Relaxed structures from a DFT study of the reaction Ni(CH2CHCH2)2* → Ni(CH2CHCH2)* + CH2CHCH2* on Si-terminated NiSi2(111) precovered with 5.2 CH2CHCH2 per nm²

They can include metastable forms and reference structures, such as a clean host or a free molecule. Learned potentials proposed many of the starting structures, and made any amorphous part.

A slab (C18H30Ni36Si72), relaxed in rev-vdW-DF2 with the first 54 atoms held:
156
Lattice="11.5344 0 0 -5.7672 9.9891 0 0 0 30" pbc="T T F"
Si 0 2.22 6
Si 3.845 2.22 6
Si 7.69 2.22 6
Si -1.922 5.55 6
Si 1.922 5.55 6
Si 5.767 5.55 6
Si -3.845 8.879 6
Si 0 8.879 6
Si 3.845 8.879 6
Ni 1.922 1.11 6.785
Ni 5.767 1.11 6.785
Ni 9.612 1.11 6.785
Ni 0 4.44 6.785
Ni 3.845 4.44 6.785
Ni 7.69 4.44 6.785
Ni -1.922 7.769 6.785
Ni 1.922 7.769 6.785
Ni 5.767 7.769 6.785
Si 0 0 7.57
Si 3.845 0 7.57
Si 7.69 0 7.57
Si -1.922 3.33 7.57
Si 1.922 3.33 7.57
Si 5.767 3.33 7.57
Si -3.845 6.659 7.57
Si 0 6.659 7.57
Si 3.845 6.659 7.57
Si 1.922 1.11 9.139
Si 5.767 1.11 9.139
Si 9.612 1.11 9.139
Si 0 4.44 9.139
Si 3.845 4.44 9.139
Si 7.69 4.44 9.139
Si -1.922 7.769 9.139
Si 1.922 7.769 9.139
Si 5.767 7.769 9.139
Ni 0 0 9.924
Ni 3.845 0 9.924
Ni 7.69 0 9.924
Ni -1.922 3.33 9.924
Ni 1.922 3.33 9.924
Ni 5.767 3.33 9.924
Ni -3.845 6.659 9.924
Ni 0 6.659 9.924
Ni 3.845 6.659 9.924
Si 0 2.22 10.709
Si 3.845 2.22 10.709
Si 7.69 2.22 10.709
Si -1.922 5.55 10.709
Si 1.922 5.55 10.709
Si 5.767 5.55 10.709
Si -3.845 8.879 10.709
Si 0 8.879 10.709
Si 3.845 8.879 10.709
Si -1.895 3.313 12.276
Si 1.958 3.314 12.289
Si 5.798 3.31 12.281
Si -3.822 6.643 12.291
Si 0.03 6.642 12.284
Si 3.873 6.649 12.298
Si -5.732 9.972 12.3
Si -1.885 9.967 12.293
Si 1.957 9.967 12.289
Ni 0.027 2.208 13.034
Ni 3.888 2.196 13.036
Ni 7.722 2.197 13.027
Ni -1.9 5.532 13.028
Ni 1.953 5.53 13.042
Ni 5.794 5.523 13.037
Ni 0.038 8.858 13.044
Ni -3.805 8.859 13.055
Ni 3.882 8.871 13.067
Si 1.954 1.099 13.789
Si 5.808 1.081 13.843
Si 0.028 4.427 13.828
Si 3.872 4.416 13.832
Si 7.719 4.413 13.823
Si -1.881 7.745 13.835
Si 1.961 7.748 13.847
Si 5.802 7.738 13.817
Si 9.64 1.099 13.851
Si 7.74 2.181 15.44
Si -1.88 5.526 15.434
Si 0.063 2.209 15.468
Si 3.905 2.168 15.478
Si 1.991 5.519 15.489
Si 5.806 5.514 15.478
Si -3.779 8.841 15.544
Si 0.074 8.844 15.494
Si 3.911 8.865 15.556
Ni 1.975 1.078 16.028
Ni 5.839 1.073 16.11
Ni 9.663 1.107 16.12
Ni 0.036 4.434 16.093
Ni 3.898 4.381 16.088
Ni 7.735 4.396 16.083
Ni -1.85 7.735 16.099
Ni 2 7.725 16.113
Ni 5.836 7.73 16.066
Si 0.067 0 16.94
Si -1.894 3.313 16.898
Si 1.964 3.308 16.927
Si 5.816 3.28 16.896
Si -3.774 6.602 16.926
Si 0.054 6.626 16.914
Si -1.872 9.977 16.948
Si 3.941 6.628 16.993
Si 1.967 9.941 17.003
H 0.489 2.695 18.702
C 1.553 2.967 18.781
H 4.433 5.203 18.842
C 5.726 9.723 18.843
C 3.91 6.179 18.888
C 7.716 6.414 18.857
H 4.999 8.891 18.871
C 2.117 9.806 18.926
C -1.877 9.912 18.879
H 2.12 2.058 19.02
H 3.177 9.524 19.043
H 2.849 5.949 19.066
H 6.746 5.932 19.051
H -1.298 8.994 19.086
H 5.497 1.387 19.199
H 1.233 7.806 19.188
H -4.86 9.281 19.188
H -2.907 9.74 19.231
H -3.835 7.439 19.261
H 7.777 0.825 19.363
H 10.24 1.459 19.429
C -2.719 5.623 19.45
H -1.75 6.129 19.535
C 4.526 1.068 19.592
H 7.74 3.814 19.74
C 1.3 8.797 19.657
C 11.033 0.791 19.79
C 1.748 3.987 19.834
C 8.696 4.338 19.827
H -0.222 4.75 19.894
C 4.466 6.969 20.022
H 5.527 7.219 19.978
H -2.01 3.784 20.271
H 2.754 4.051 20.258
C 0.787 4.795 20.3
C 4.036 1.693 20.668
C 0.715 8.989 20.842
C -0.056 0.928 21.042
H 3.074 1.423 21.111
H 0.979 5.519 21.095
C 3.8 7.297 21.136
H 4.591 2.501 21.151
H 2.745 7.063 21.268
H 0.16 8.187 21.336
H 0.727 0.278 21.445
H 0.76 9.947 21.363
H -0.448 1.698 21.708
H 4.294 7.832 21.949
